Computed values

Task: estimate the r2SCAN+rVV10 result for Mn<sub>2</sub>ZrO<sub>6</sub> (space group P-31m, no. 162) (at 7.5 GPa) (remark: not the ground state).
Answer: computed VBM–CBM gap 2.2 eV

Q: What does DFT (r2SCAN) give for WSnSrO<sub>6</sub> (space group P312, no. 149)?
A: The computed VBM–CBM gap is 3.1 eV.

Task: estimate the DFT (PBEsol) result for Ti2InC (space group R3m).
Answer: computed VBM–CBM gap 0.0 eV
In experiments on Ti2InC (P63/mmc), the band gap is 0 eV (a metal, no gap).

Q: What does hybrid DFT (HSE06) give for Ni<sub>5</sub>Mo (space group Cmmm, no. 65) (at 4 GPa)?
A: The computed VBM–CBM gap is 0.0 eV.

Task: estimate the r2SCAN+SOC result for PdFr<sub>2</sub>H<sub>6</sub> (space group Fm-3m, no. 225) (at 1 GPa).
Answer: computed VBM–CBM gap 3.6 eV

Task: estimate the GW (G0W0 from r2SCAN) result for BAl<sub>2</sub>N<sub>3</sub> (space group Cmc2<sub>1</sub>, no. 36).
Answer: computed VBM–CBM gap 6.5 eV

Task: estimate the DFT (PBEsol) result for MnCr<sub>2</sub> (space group Cmcm, no. 63) (+1.6% biaxial strain in the (010) plane).
Answer: computed VBM–CBM gap 0.0 eV

Task: estimate the HISS result for SnPtPd<sub>2</sub> (space group P4/mmm, no. 123) (-3% biaxial strain in the (001) plane).
Answer: computed VBM–CBM gap 0.0 eV